Simulation summary

formula; space group; method; result
Fr2RbTlCl6; Fm-3m; r2SCAN+rVV10; calculated band gap 3.0 eV
Cs3SbSeS3; R3c; r2SCAN+rVV10; calculated band gap 2.5 eV
tetragonal In₂ZnHf; P4/mmm, #123; r²SCAN; "mean Bader charge (Hf) 1.18 e; mean Bader charge (Zn) -0.36 e; mean Bader charge (In) -0.41 e"
FePdAu; Cmcm; r²SCAN; "sizes of spin moments (with spin-orbit coupling, Fe) 3.29 μB; sizes of spin moments (with spin-orbit coupling, Pd) 0.22 μB; net spin moment (with spin-orbit coupling) 3.40 μB per formula unit"